{"compound": "EuSrSeTe", "space_group": "R3m", "system": "-4.5% uniaxial strain along [0001]", "method": "PBE", "remark": "doubtful", "density of states within about 0.2 eV of the Fermi level [states/eV per atom]": 0.465, "spin polarisation near the Fermi level [%]": 84.78}
{"compound": "TiS2 (titanium disulphide)", "space_group": "P-3m1, no. 164", "method": "r²SCAN+rVV10", "remark": "doubtful: it includes the strain energy of another functional's geometry", "formation energy [eV/atom]": -1.56, "experimental value": "formation enthalpy = -407.1 kJ/mol (A (low-temperature solid), 298 K)"}
{"compound": "Li2AuSn", "space_group": "F-43m, no. 216", "system": "+2.4% biaxial strain in the (111) plane, other dimensions held", "method": "SevenNet-l3i5 (machine-learned potential)", "energy relative to the unstrained cell [meV/atom]": 7.227, "mean in-plane stress, positive in tension [GPa]": 2.571}
{"compound": "NaAg2", "space_group": "Fd-3m, no. 227", "system": "at 2.5 GPa", "method": "PBEsol", "lowest optical phonon at the zone centre (negative if imaginary) [cm⁻¹]": 61.43}